Calculated properties

hybrid DFT (HSE06) predicts that a nickel dopant on a magnesium site in B1 MgO (charge -1, spin 1/2, about D2h symmetry, nucleus: Ni with 6 O at 2.15 to 2.26 Å, part of the defect and with the most spin) (remark: transition-metal guests' couplings missed their lab check; much of the isotropic part may be the PAW potential's error; the orbital term is left out, and may be large) has a smallest-magnitude principal value of the ⁶¹Ni hyperfine tensor of -121 MHz, an intermediate-magnitude principal value of the ⁶¹Ni hyperfine tensor of 136 MHz, a ⁶¹Ni principal hyperfine coupling constant (largest in magnitude) of 184 MHz and a ⁶¹Ni core-polarisation contact hyperfine term of 87.9 MHz.